[DFT (PBEsol)] ClI5Pb3, 2D form (remark: doubtful: the cell and its end members may not have kept one structure): mixing energy relative to isostructural PbI2 and PbCl2 sheets = 2.828 meV/atom